Computed values

Ba3PCl3 in Pm-3m by DD-RSH-CAM with spin-orbit coupling -> calculated electronic band gap 2.41 eV
Li3Sn in Fm-3m, wavelength: 800, thickness: 10 by PBEsol -> colour coordinate a* 24, colour coordinate b* -44, chroma √(a*² + b*²) 50, solar absorptance of a flat surface 35 %, daylight transmittance at a film thickness of 10 nm 86 %, width of the photon-energy interval showing hyperbolic behaviour 0.00 eV
KTiO2(OH) in Pmma by r2SCAN -> E_f -2.31 eV per atom
MgNi3B in Pm-3m by PET-OMat -> MLIP-predicted thermal pressure coefficient αK_T at room temperature 4.40 MPa/K
YbCu2Ge2 in I4/mmm by r2SCAN+U -> ΔE(2+ → 3+) 0.24 eV per ion, volumetric shrinkage −ΔV/V on valence change from 2+ to 3+ 4.3 %
NbPd2 in Immm by r2SCAN+rVV10, from the optical spectrum -> intraband plasma frequency 6.08 eV
SrNiN in P42/mmc by anisotropic Eliashberg theory in PBEsol -> superconducting critical temperature Tc (anisotropic Migdal–Eliashberg) 0.0 K
LiSn(CN2)N in P3m1 by HSE06 -> mean atomic volume 12.8 Å^3/atom
AcTiSi3 in P63/mmc by r2SCAN -> phonon-limited resistivity at room temperature along the most conductive direction (r2SCAN) 26.12 uOhm cm, resistivity anisotropy ρ_max/ρ_min (r2SCAN) 1.16, phonon contribution to the resistivity at 77 K (Ziman formula, r2SCAN meta-GGA) 2.35 uOhm cm, temperature coefficient of the phonon-limited resistivity at room temperature in r2SCAN 0.41 % per K, Drude momentum relaxation time at room temperature calculated with r²SCAN 20.7 fs, plasma energy ħω_p (r2SCAN) 2.94 eV
YRh6Ge4 in P-6m2 by r2SCAN -> width of the photon-energy interval showing hyperbolic behaviour 0.00 eV, chroma √(a*² + b*²) 2, CIELAB lightness 76, colour coordinate a* 2, colour coordinate b* 0.00, smallest eigenvalue of the plasma frequency tensor 2.96 eV
LiAlSi3O8 in C2 by r2SCAN -> mean atomic volume 13.4 Å^3/atom
rock-salt scandium monoantimonide in Fm-3m by PBEsol -> constant-volume pressure rise per kelvin at room temperature from DFT-PBEsol 2.28 MPa/K, absolute value of the thermal pressure coefficient at room temperature (PBEsol) 2.28 MPa/K
Ca3Ni4In4 in I-43m by r2SCAN -> mean atomic volume 21.1 Å^3/atom
CaPtSi in Pnma by r2SCAN+rVV10, from the optical spectrum -> intraband plasma frequency 4.24 eV
ThOsTe3 in Cmcm by HSE06 -> calculated minimum direct band gap 0.83 eV
Na2RhH5 in P4/mmm by r2SCAN -> E_f -0.34 eV per atom